Within HSE06, PdZn3N in Pm-3m (on the lattice of PdCu3N) is found to have a calculated Eg of 0.0 eV.
Within r2SCAN, CuScO2 in Pna21 is found to have a softest optical mode frequency at q = 0 (negative if unstable) of 67.23 cm^-1.
triclinic Ag1 Cu1 Ga2 S1 Se1 Te2 in P1 was studied in r2SCAN, where its formation energy per atom equals -0.4 eV per atom.
Within r2SCAN, rhombohedral S5 Se1 Sn7 Te1 in R3m is found to have a formation energy per atom of -0.4 eV per atom.
Within PBEsol, rhombohedral Al4 As2 P1 Sb1 in R3m (at 6 GPa) (remark: doubtful: the gap is so narrow that the bands may be crossed or inverted) is found to have a calculated Eg of 0.1 eV.
Within TM, monoclinic MnCoP4 (manganese cobalt phosphide) in P2/m is found to have a density of states within about 0.2 eV of the Fermi energy of 0.203 states/eV per atom, a spin polarization near EF of -36.30 % and a maximum site-projected spin moment of 0.572 μ_B.
cubic Mg-Sc-Pt-Cu compound MgScPtCu in F-43m was studied in PBEsol, where its single-crystal elastic constant C44 equals 62.70 GPa, its ν_VRH equals 0.340, its polycrystalline longitudinal sound velocity equals 4.492 km/s, its transverse wave speed cT in a polycrystalline solid equals 2.212 km/s and its Debye temperature ΘD from the average sound velocity equals 293.1 K.
orthorhombic TiVSn2O8 (titanium vanadium tin oxide) in Immm was studied in PBE0, where its bulk elastic modulus equals 237 GPa.
cubic CuAgP (copper silver phosphide) in F-43m was studied in optB86b-vdW, where its calculated Eg equals 0.0 eV.
trigonal Au-Al compound Au2Al3 in P-3m1 (on the lattice of Pt2Al3) was studied in r²SCAN+D3(BJ), where its density of states within about 0.2 eV of the Fermi energy equals 0.214 states/eV per atom, its direction-averaged Drude plasma frequency equals 6.377 eV, its ωp (basal plane) equals 6.744 eV, its ωp ∥ c equals 5.571 eV, its ρ × λ (directional average) equals 13.51 10⁻¹⁶ Ω m² and its in-plane ρλ product equals 12.16 10⁻¹⁶ Ω m².
Within r²SCAN+rVV10, Pt3Ga in R-3m is found to have a density of states within about 0.4 eV of the Fermi energy of 0.567 states/eV per atom.
Sc6InBi2S3 in C2/m was studied in PBEsol, where its density of states within about 0.4 eV of the Fermi energy equals 0.614 states/eV per atom, its isotropic shear modulus μ (Hill approximation) equals 29.23 GPa, its E_VRH equals 78.32 GPa, its ν_VRH equals 0.340, its polycrystalline longitudinal sound velocity equals 4.482 km/s and its transverse wave speed cT in a polycrystalline solid equals 2.208 km/s.